PBEsol on r2SCAN+rVV10 geometries run on free-standing (001) slab of polar orthorhombic (Pca21) ZrO₂ with 6 cation layers, P ∥ c, 1×2 supercell of area 53 Å², 2 OH⁻/H⁺ adsorbate pairs on the +/− polar faces, 1 Sr on Zr sites plus 1 V_O, dopants in the first cation layer at the − face (remark: the same calculation in r2SCAN+rVV10 missed its lab check) finished: segregation energy from the film's middle (negative if favorable) = -1.414 eV per Sr
LDA on r2SCAN+rVV10 geometries run on free-standing (001) slab of polar orthorhombic (Pca21) Hf₀.₅Zr₀.₅O₂ with 6 cation layers, polar axis c, Hf and Zr in alternate planes, 1×2 cell, with 2 × (OH⁻ added on the positive face and H⁺ added on the negative face), doped with 1 Sr for Hf and 1 O vacancy per 53 Å² cell, dopants in the outermost cation layer at the polarization's positive face (remark: the same calculation in r2SCAN+rVV10 missed its lab check; includes a lasting rearrangement of the host; the doped film is only metastable with the dopants in the middle) finished: segregation energy from the film's middle (negative if favorable) = -1.251 eV per Sr